Simulation summary

r²SCAN+rVV10 gives rhombohedral AgBaSeBr (R-3m) a layer strain upon isolation from the bulk of -0.6 %, a center-to-center distance between adjacent layers in the bulk of 13.41 Å and a closest atomic contact between neighboring layers of 3.84 Å.
r²SCAN+rVV10 predicts that tetragonal RuSrB (P4/nmm) has a layer strain upon isolation from the bulk of 0.6 %, a center-to-center distance between adjacent layers in the bulk of 8.70 Å and a closest atomic contact between neighboring layers of 4.75 Å.
r²SCAN+rVV10 gives trigonal Au2PdTe6 (P-31m) a layer strain upon isolation from the bulk of -4.6 %, a center-to-center distance between adjacent layers in the bulk of 5.13 Å and a closest atomic contact between neighboring layers of 3.21 Å.
r²SCAN+U+rVV10 gives rhombohedral MnCd3Cl8 (R-3m) a layer strain upon isolation from the bulk of -0.3 %, a center-to-center distance between adjacent layers in the bulk of 5.82 Å and a closest atomic contact between neighboring layers of 3.65 Å.